| Crystal | Symmetry | Theory | Average DOS within approximately ±0.2 eV of the Fermi level [states/eV per atom] | Average electron speed at the Fermi level [10⁵ m/s] |
|---|---|---|---|---|
| B2 ScAg | Pm-3m | rev-vdW-DF2 | 0.867 | 4.211 |